Simulation summary

Rb2Au6SnSi (space group R3m)
functional: HSE06
remark: doubtful: it includes the strain energy of another functional's geometry
formation energy from the elements: -0.23 eV atom⁻¹